r2SCAN meta-GGA predicts that Al2O3 in R-3c (corundum-type structure, in compression along [2-1-10], other stresses relaxed) has a shortest Al–O bond length at peak stress among bonds present in the unstrained crystal of 1.76 angstrom and a longest Al-O distance at maximum stress among pairs that are neighbours in the undeformed lattice of 2.18 angstrom.